rVV10 run on C17H13F3O5S (P-1), at 0.5 GPa finished: volumetric change = -3.442 %
r2SCAN run on PbRu2S6 (P-31m), at p = 2 GPa finished: volumetric change = -2.018 %